DFT results

MgNi₂O₄ in Fd-3m, #227, antiferromagnetic order between adjacent (001) planes by DFT-PBEsol → N(E) within ~0.4 eV of E_F 0.584 states/eV per atom, largest on-site spin moment 0.729 Bohr magnetons, ΔE relative to the ferromagnetic (FM) start 28.42 meV per Ni atom
MnPdTe₂ in P-3m1, #164 by SevenNet-0 (machine-learned potential) → average volume per atom 22.8 Å^3/atom
AlB3P4 in P-43m by DFT-r2SCAN → average volume per atom 13.9 Å^3/atom
MoP in P6₃/mmc, #194, ε_[1-100] = +3%, uniaxial by DFT-PBE (remark: doubtful) → DOS at the Fermi level 0.489 states/eV per atom